First-principles data

PaLiI$_4$ (C2/m, no. 12) / r²SCAN+rVV10 / total magnetic moment per atom 0.33 μB/atom